Computed values

VIrGa (No. 107) by r²SCAN+rVV10 → V/N 14 Å³ per atom
KNaBaSn (F-43m) by B1WC → calculated direct band gap 1.391 eV
CoIr3Ge4 (No. 6) by HSE06 (remark: doubtful: it relaxed to a cell whose proportions differ from the given one's by over 8%) → E_f -0.3 eV/atom
Zn4S3Se (No. 31) by PET-OMat-S (machine-learned potential) → lowest ω_opt(Γ) (< 0 if imaginary) 62.03 cm-1
Hf4Al2CF (P-3m1) by r²SCAN → V/N 17 Å³ per atom
2H-YCuO2, biaxial ε∥ = +0.5%, (0001) plane by PBEsol (remark: without LO-TO splitting) → highest optical phonon frequency at Γ 729 cm-1
Fe2Ni3Pt (No. 123) by r²SCAN → speed of sound (shear waves, polycrystal) 2.533 km s⁻¹, Debye temperature derived from elastic moduli 370.5 K
Ra2SeF2 (No. 139) by HSE06 → V/N 27 Å³ per atom